Calculated properties

cobalt chromite [F-43m], -0.75% (111) biaxial strain / DFT-r2SCAN / magnetic moment per atom 0.9 Bohr magnetons per atom [lab value: unstrained CoCr2O4 (phase not stated): saturation moment per atom = 0.0257 μB (4.2 K, measured at 10 kOe)]
C3 Ge2 [R3m] / SCAN / average DOS within approximately ±0.2 eV of the Fermi level 0.123 states/eV per atom
Co1 Fe3 Ni2 [Pmmm] / DFT-PBE / magnetic moment per atom 1.8 Bohr magnetons per atom
GeSiO4 [Cmmm], +2.4% uniaxial strain along [100] / DFT-PBEsol (remark: without LO-TO splitting) / ω_max(Γ) 854 1/cm
Au3 Na4 [Cmmm] / revPBE / average DOS within approximately ±0.2 eV of the Fermi level 0.252 states/eV per atom
alpha-GeTe [R3m], -1.6% biaxial strain in the (0001) plane / GW (G0W0 from PBE) / calculated band gap E_g 0.2 eV [lab value: unstrained GeTe (R3m): optical gap = 0.8 eV (crystalline, approximate absorption edge, probably Burstein-shifted above the true gap)]
silicon nitride [Fd-3m], constrained to the Ge3N4 lattice / RPBE / calculated band gap E_g 2.6 eV [lab value: unstrained Si3N4 (amorphous): band gap = 5.0 eV (stoichiometric)]
indium oxybromide [Pmmn], +4.5% [010] uniaxial strain / HSE06@PBE / calculated band gap E_g 2.8 eV
Bi2 Fe1 O6 Ru1 [R3] / DFT-PBEsol / N(E_F) 0.553 states/eV per atom / maximum local spin moment 3.598 Bohr magnetons
Be1 Mg3 O4 [P3m1] / HSE06@PBE / calculated band gap E_g 5.7 eV
Mg2Sn3S4Se [Imm2] / DFT (LDA) / formation enthalpy -0.9 eV per atom
Ge1 O1 P2 Si1 [Cc] / DFT-PBEsol / mass density 3.192 g/cm³ / ⟨d_NN⟩ 1.926 Å / unit cell dimension a 10.17 Å / b lattice parameter 6.214 Å / c-axis lattice parameter 5.882 Å / interaxial angle β in the conventional cell 90.27 deg